Computed values

r2SCAN and r2SCAN+rVV10 gives monoclinic Ba(C2H2O4)(C2O4)·2H2O (space group C2/c) a high-frequency dielectric constant of 2.56, a vibrational part of the static dielectric constant of 4.52, an index of refraction of 1.60, a birefringence magnitude of 0.076, a sub-bandgap reflectance of 0.053 and an electronic part of the polarisability (αel) of 17.1 Å³ per formula unit.